DFT results

revTPSS predicts that the neutral Al vacancy (VAl) (site 2 of 3) in WAl5 (P6322, No. 182) (36-atom cell) has a density of states within about 0.4 eV of the Fermi level of 0.265 states/eV per atom.
DFT-LDA gives CaCu5-type YCu5 a density of states within about 0.4 eV of the Fermi level of 0.512 states/eV per atom.
r2SCAN meta-GGA gives a neutral W-on-Ta antisite in TaWS3Se (P3m1) (24-atom cell) (remark: doubtful) a density of states within about 0.4 eV of the Fermi level of 0.245 states/eV per atom.
DFT (PBEsol) gives HfNbN2 (P3m1, No. 156) a density of states within about 0.4 eV of the Fermi level of 0.348 states/eV per atom.
DFT (PBE) predicts that Cl substituting for C (ClC) (site 2 of 2) in Nb6AlSiC4 (P-6m2, No. 187) (1 in 16) has a density of states within about 0.4 eV of the Fermi level of 0.400 states/eV per atom.
r2SCAN meta-GGA predicts that a neutral N vacancy in GaAlNAs (P3m1) (36-atom cell) has a density of states within about 0.4 eV of the Fermi level of 0.188 states/eV per atom.
DFT (PBEsol) gives Sr substituting for Rb (SrRb) in CsRbSb2O6 (Fm-3m, No. 225) (1 in 4) a density of states within about 0.4 eV of the Fermi level of 0.054 states/eV per atom.
r2SCAN meta-GGA predicts that Sn2PbSiGe4 (Pm, No. 6) has a density of states within about 0.4 eV of the Fermi level of 0.083 states/eV per atom, a highest zone-centre vibration of the computed cell of 347.2 cm⁻¹ and an energy of mixing from SnSiGe2 and SnPbGe2 in the Pm structure of 29.84 meV/atom.